Computed values

Tc6RuRh (space group #187) was studied in r2SCAN meta-GGA, where its E_form equals -0.06 eV atom⁻¹.